{"compound": "C12H8FN2O2V", "space_group": "No. 2", "method": "r2SCAN+rVV10", "mean Bader basin volume (N) [Å³]": 12.4, "mean Bader basin volume (H) [Å³]": 6.1, "mean Bader basin volume (V) [Å³]": 6.8, "mean Bader basin volume (C) [Å³]": 9.8, "mean Bader basin volume (O) [Å³]": 17.4, "mean Bader basin volume (F) [Å³]": 15.9}
{"compound": "Ni11HfP", "space_group": "No. 12", "method": "r2SCAN", "plasma frequency [eV]": 3.15, "rms Fermi velocity [×10⁵ m/s]": 2.04, "resistivity times mean free path [×10⁻¹⁶ Ω m²]": 12.7, "lowest plasma frequency [eV]": 2.69, "highest plasma frequency [eV]": 3.47, "resistivity times mean free path along best axis [×10⁻¹⁶ Ω m²]": 10.2}
{"compound": "Pu2Cl8F", "space_group": "P-1", "method": "r2SCAN+rVV10", "largest spin moment within a sphere [μB]": 3.63}
{"compound": "Hf6C4P", "space_group": "No. 63", "method": "r2SCAN", "absorption of a small sphere in water (400 to 700 nm) [μm²/μm³]": 14, "absorption of a small sphere in water (700 to 1350 nm) [μm²/μm³]": 6.6}
{"compound": "Ga2Mg3Ba", "space_group": "No. 12", "method": "r2SCAN", "bulk modulus [GPa]": 39}
{"compound": "Sr2Pd2Ge", "space_group": "Fdd2", "method": "r2SCAN", "interband ε2 (3 eV)": 7.8, "interband ε2 (5 eV)": 4.9}
{"compound": "Al3V2Ti", "space_group": "No. 65", "method": "r2SCAN", "field gradient Vzz (Ti) [×10²¹ V/m²]": 2.87, "field gradient's asymmetry (Ti)": 0.00, "quadrupole coupling size (Ti) [MHz]": 17.1, "highest NQR line (Ti) [MHz]": 3.67, "field gradient Vzz (V) [×10²¹ V/m²]": 2.10, "field gradient's asymmetry (V)": 0.36}
{"compound": "PaAgCa2S5", "space_group": "No. 36", "method": "r2SCAN+rVV10", "band centre from the valence band top (filled shells, S 3p) [eV]": -2.09}
{"compound": "Ag3MgLa2", "space_group": "No. 164", "method": "r2SCAN", "unscreened plasma energy of free electrons [eV]": 2.74, "least unscreened plasma energy over polarisations [eV]": 2.43, "lowest plasmon [eV]": 10.67, "plasmonic quality −ε1/ε2 at 633 nm": 0.52, "sunlight absorbed by an opaque piece [%]": 39, "daylight through a 10 nm film [%]": 37}
{"compound": "RuNb15", "space_group": "No. 221", "method": "r2SCAN", "elastic constant (C11) [GPa]": 274, "elastic constant (C12) [GPa]": 138, "elastic constant (C44) [GPa]": 20.4}
{"compound": "Ni2InSbO6", "space_group": "R3", "method": "r2SCAN+U", "mean Bader charge (Ni) [e]": 1.32, "mean Bader charge (In) [e]": 2.00, "mean Bader charge (Sb) [e]": 3.02, "mean Bader charge (O) [e]": -1.28}
{"compound": "MoCu3La4O12", "space_group": "No. 11", "method": "r2SCAN", "elastic constant (C11) [GPa]": 164, "elastic constant (C12) [GPa]": 99.7, "elastic constant (C13) [GPa]": 72.7, "elastic constant (C22) [GPa]": 187, "elastic constant (C23) [GPa]": 99.2, "elastic constant (C33) [GPa]": 164}
{"compound": "La4N2TeSe2", "space_group": "No. 12", "method": "r2SCAN+rVV10", "mean Bader charge (La) [e]": 1.81, "mean Bader charge (N) [e]": -1.66, "mean Bader charge (Te) [e]": -1.24, "mean Bader charge (Se) [e]": -1.33}
{"compound": "SrAg2SiSe4", "space_group": "I222", "method": "r2SCAN+rVV10", "field gradient Vzz (Ag) [×10²¹ V/m²]": -10.9, "field gradient's asymmetry (Ag)": 0.89, "field gradient Vzz (Sr) [×10²¹ V/m²]": -2.82, "field gradient's asymmetry (Sr)": 0.05, "quadrupole coupling size (Sr) [MHz]": 20.8, "highest NQR line (Sr) [MHz]": 3.47}
{"compound": "Ga4IrRh3La2", "space_group": "No. 115", "method": "r2SCAN", "resistivity times mean free path along worst axis [×10⁻¹⁶ Ω m²]": 31.7}
{"compound": "Ru2VZr", "space_group": "No. 225", "method": "r2SCAN", "states at the Fermi level per eV per atom of its element (Zr 4d)": 0.21, "states at the Fermi level per eV per atom of its element (V 3d)": 0.96, "states at the Fermi level per eV per atom of its element (Ru 4d)": 0.39}
{"compound": "AlCr2W", "space_group": "No. 225", "method": "r2SCAN", "formation energy [eV per atom]": -0.06}
{"compound": "Rh2Sr2GeSi", "space_group": "No. 99", "method": "r2SCAN+rVV10", "volume [Å³ per atom]": 24.5}
{"compound": "As3P", "space_group": "No. 25", "method": "r2SCAN", "permittivity at 633 nm (ε1)": 4.6, "permittivity at 633 nm (ε2)": 23}
{"compound": "LaAgAu", "space_group": "P-6m2", "method": "r2SCAN", "calculated band gap with spin-orbit coupling [eV]": 0.00}
{"compound": "Ba2AgAu3", "space_group": "Fmmm", "method": "r2SCAN", "plasma frequency [eV]": 3.93, "rms Fermi velocity [×10⁵ m/s]": 7.64, "resistivity times mean free path [×10⁻¹⁶ Ω m²]": 25.1, "lowest plasma frequency [eV]": 3.13, "highest plasma frequency [eV]": 4.34, "resistivity times mean free path along best axis [×10⁻¹⁶ Ω m²]": 20.9}
{"compound": "Ca5Pd6Sn", "space_group": "Immm", "method": "r2SCAN", "mean Bader basin volume (Ca) [Å³]": 13.3, "mean Bader basin volume (Pd) [Å³]": 27.0, "mean Bader basin volume (Sn) [Å³]": 20.4}
{"compound": "In4Zn3MgSr2", "space_group": "No. 115", "method": "r2SCAN", "quadrupole coupling size (Mg) [MHz]": 3.52, "highest NQR line (Mg) [MHz]": 1.06}
{"compound": "ScSr2GeSe5", "space_group": "No. 36", "method": "r2SCAN+rVV10", "plasma frequency [eV]": 1.94, "rms Fermi velocity [×10⁵ m/s]": 7.87, "resistivity times mean free path [×10⁻¹⁶ Ω m²]": 105, "lowest plasma frequency [eV]": 0.07, "highest plasma frequency [eV]": 3.34, "resistivity times mean free path along best axis [×10⁻¹⁶ Ω m²]": 35.4}